First-principles data

Sr2CoN (strontium cobalt nitride) (P4/mmm, no. 123); r²SCAN+rVV10; magnitude of the Co quadrupole coupling constant: 2.67 MHz; highest zero-field quadrupole resonance frequency of the Co nuclei: 0.564 MHz; EFG tensor eigenvalue Vzz for N: -2.60 ×10²¹ V/m²; ηQ(N): 0.00; magnitude of the N quadrupole coupling constant: 1.29 MHz; highest zero-field quadrupole resonance frequency of the N nuclei: 0.965 MHz
RbBaBr3 (rubidium barium bromide) (Pnma, no. 62); r²SCAN+rVV10; magnitude of the Ba quadrupole coupling constant: 15.4 MHz; highest zero-field quadrupole resonance frequency of the Ba nuclei: 7.73 MHz
CaMnRhGe2 (calcium manganese rhodium germanide) (I-4m2, no. 119); r2SCAN; magnitude of the Mn quadrupole coupling constant: 10.5 MHz; highest zero-field quadrupole resonance frequency of the Mn nuclei: 2.84 MHz; EFG tensor eigenvalue Vzz for Rh: -1.57 ×10²¹ V/m²; ηQ(Rh): 0.99; EFG tensor eigenvalue Vzz for Ge: 5.88 ×10²¹ V/m²; ηQ(Ge): 0.83
SrCeCuSeS2 (Cmcm, no. 63); r2SCAN; magnitude of the S quadrupole coupling constant: 8.07 MHz; highest zero-field quadrupole resonance frequency of the S nuclei: 4.03 MHz
KNa4SbO5 (C2/m, no. 12); r2SCAN; magnitude of the Sb quadrupole coupling constant: 340 MHz; highest zero-field quadrupole resonance frequency of the Sb nuclei: 102 MHz
LaNiSb2 (lanthanum nickel antimonide) (I4/mmm, no. 139); r2SCAN; magnitude of the Ni quadrupole coupling constant: 2.13 MHz; highest zero-field quadrupole resonance frequency of the Ni nuclei: 1.06 MHz
KCm2NbO6 (C2/m, no. 12); r2SCAN; magnitude of the Nb quadrupole coupling constant: 68.4 MHz; highest zero-field quadrupole resonance frequency of the Nb nuclei: 11.4 MHz
Ca2MnTaO6 (calcium manganese tantalum oxide) (P-1, no. 2); r²SCAN+U; magnitude of the Mn quadrupole coupling constant: 31.2 MHz; highest zero-field quadrupole resonance frequency of the Mn nuclei: 9.32 MHz; EFG tensor eigenvalue Vzz for Ta: -16.1 ×10²¹ V/m²; ηQ(Ta): 0.47; magnitude of the Ta quadrupole coupling constant: 1236 MHz; highest zero-field quadrupole resonance frequency of the Ta nuclei: 259 MHz
TiMnRuGe (titanium manganese ruthenium germanide) (I-4m2, no. 119); r2SCAN; magnitude of the Mn quadrupole coupling constant: 24.3 MHz; highest zero-field quadrupole resonance frequency of the Mn nuclei: 7.29 MHz; EFG tensor eigenvalue Vzz for Ru: 4.54 ×10²¹ V/m²; ηQ(Ru): 0.00; magnitude of the Ru quadrupole coupling constant: 50.5 MHz; highest zero-field quadrupole resonance frequency of the Ru nuclei: 15.1 MHz
Pr4O4(AsO4)Br (P42/m, no. 84); r2SCAN; magnitude of the Br quadrupole coupling constant: 70.0 MHz; highest zero-field quadrupole resonance frequency of the Br nuclei: 35.1 MHz
Ba3LaScS6 (R-3c); r²SCAN+rVV10; magnitude of the La quadrupole coupling constant: 96.0 MHz; highest zero-field quadrupole resonance frequency of the La nuclei: 20.6 MHz; EFG tensor eigenvalue Vzz for Sc: -0.78 ×10²¹ V/m²; ηQ(Sc): 0.00; magnitude of the Sc quadrupole coupling constant: 4.13 MHz; highest zero-field quadrupole resonance frequency of the Sc nuclei: 0.885 MHz
HgInGaCl4 (mercury indium gallium chloride) (C2/m, no. 12); r²SCAN+rVV10; magnitude of the Ga quadrupole coupling constant: 10.4 MHz; highest zero-field quadrupole resonance frequency of the Ga nuclei: 5.69 MHz
V8CrMn2 intermetallic (C2/m, no. 12); r2SCAN; magnitude of the Mn quadrupole coupling constant: 16.8 MHz; highest zero-field quadrupole resonance frequency of the Mn nuclei: 4.84 MHz
Sr2Pt3InGe4 (P-4m2); r2SCAN; magnitude of the In quadrupole coupling constant: 142 MHz; highest zero-field quadrupole resonance frequency of the In nuclei: 23.6 MHz
NaCuNpCl6 (P-31c); r²SCAN+U+rVV10; magnitude of the Cu quadrupole coupling constant: 1.19 MHz; highest zero-field quadrupole resonance frequency of the Cu nuclei: 0.595 MHz; EFG tensor eigenvalue Vzz for Cl: -5.58 ×10²¹ V/m²; ηQ(Cl): 0.31; magnitude of the Cl quadrupole coupling constant: 11.0 MHz; highest zero-field quadrupole resonance frequency of the Cl nuclei: 5.60 MHz
SrCrO4 (I41/a); r2SCAN; magnitude of the Cr quadrupole coupling constant: 6.80 MHz; highest zero-field quadrupole resonance frequency of the Cr nuclei: 3.40 MHz; EFG tensor eigenvalue Vzz for O: 3.84 ×10²¹ V/m²; ηQ(O): 0.24; magnitude of the O quadrupole coupling constant: 2.38 MHz; highest zero-field quadrupole resonance frequency of the O nuclei: 0.705 MHz
TiMoB2 (Amm2); r2SCAN; magnitude of the Mo quadrupole coupling constant: 2.50 MHz; highest zero-field quadrupole resonance frequency of the Mo nuclei: 0.725 MHz
Ba2Pd6GaAs (R-3m); r2SCAN; magnitude of the Ga quadrupole coupling constant: 65.4 MHz; highest zero-field quadrupole resonance frequency of the Ga nuclei: 32.7 MHz; EFG tensor eigenvalue Vzz for As: 3.06 ×10²¹ V/m²; ηQ(As): 0.00; magnitude of the As quadrupole coupling constant: 23.0 MHz; highest zero-field quadrupole resonance frequency of the As nuclei: 11.5 MHz
HgNiGe2O6 (C2/c); r²SCAN+U; magnitude of the Ge quadrupole coupling constant: 38.6 MHz; highest zero-field quadrupole resonance frequency of the Ge nuclei: 6.39 MHz
RbNaHg4 intermetallic (P6/mmm, no. 191); r2SCAN; magnitude of the Na quadrupole coupling constant: 1.82 MHz; highest zero-field quadrupole resonance frequency of the Na nuclei: 0.910 MHz
K2HgZn2Br6 (potassium mercury zinc bromide) (P-1, no. 2); r²SCAN+rVV10; magnitude of the Zn quadrupole coupling constant: 16.3 MHz; highest zero-field quadrupole resonance frequency of the Zn nuclei: 4.46 MHz
TiNbGaN (P-6m2); r2SCAN; magnitude of the Nb quadrupole coupling constant: 24.9 MHz; highest zero-field quadrupole resonance frequency of the Nb nuclei: 4.15 MHz; EFG tensor eigenvalue Vzz for N: 0.15 ×10²¹ V/m²; ηQ(N): 0.00; magnitude of the N quadrupole coupling constant: 0.076 MHz; highest zero-field quadrupole resonance frequency of the N nuclei: 0.057 MHz
Ca2Al(OH)6I·2H2O (P1, no. 1); r²SCAN+rVV10; magnitude of the I quadrupole coupling constant: 105 MHz; highest zero-field quadrupole resonance frequency of the I nuclei: 31.0 MHz
BiAlTeO6 (P-31c, no. 163); r2SCAN; magnitude of the O quadrupole coupling constant: 6.26 MHz; highest zero-field quadrupole resonance frequency of the O nuclei: 1.74 MHz